[HSE] Tl₃InSc₄O₈ (space group #6): formation enthalpy = -2.42 eV/atom
[GGA-PBEsol] BaIrO₃ (space group #15), point defect Ca_Ba (10-fold site), 1/6 substitution: substitutional energy = 0.24 eV
[HSE] Ti₄CuAl₃ (space group #160): density of states within about 0.2 eV of the Fermi energy = 0.505 states/eV per atom
[r2SCAN+SOC] Mo₅Ag (space group #12): volume = 15.9 Å³ per atom
[r2SCAN+rVV10] YNbSn (space group P4/nmm): volume = 23.8 Å³ per atom
[r2SCAN+D3(BJ)] WMoSe₃Te (space group #164), point defect In_W, 16.7% In doping (remark: doubtful): net spin magnetic moment per cell = 0.090 Bohr magnetons, maximum local spin moment = 0.025 Bohr magnetons
[r²SCAN] Ta₂WGe₃Si₃ (space group #5): cell length a = 4.810 Å, b lattice parameter = 8.417 Å, unit cell dimension c = 6.611 Å, ρ_calc = 10.52 g/cm³, average nearest-neighbour interatomic distance = 2.592 Å, cell angle beta (conventional cell) = 90.03 deg
[LDA] Sr₂CuO₃ (space group #71), point defect C_O (next to 1 Cu), 1/15 substitution (remark: doubtful: it includes the strain energy of another functional's geometry): substitutional energy = 8.47 eV
[HSE06+D3] AlOCl (space group #29), atomically thin sheet, 1 monolayer: energy of cleavage = 0.12 J m-2
[r²SCAN] K3AuSn4 (space group Pmmn), neutral Sn vacancy (site 2 of 2), 32-atom cell, from the pure elements: energy of formation = 1.53 eV
[OFR2] Rh₂Pt₅(001) slab (space group #12), slab thickness = 6.1 Å (remark: doubtful: it includes the strain energy of another functional's geometry): surface energy γ = 2.30 J m-2
[r²SCAN] tetragonal scheelite BiVO₄: cell length a = 5.121 Å, unit cell dimension c = 11.62 Å [experiment: a = 5.147, c = 11.722 Å (tetragonal scheelite type)]
[r²SCAN] Li₂TlI₂Cl (space group #121): volume = 31.0 Å³ per atom
[r²SCAN] BaSr₂In₃ (space group #123): volume = 35.1 Å³ per atom
[HSE] Ta₃Si(110) slab (space group #82), slab thickness = 14.4 Å: workfunction = 3.84 eV
[GGA-PBEsol] Pt₂Fe₂NiSi₂ (space group #8): K0 = 210 GPa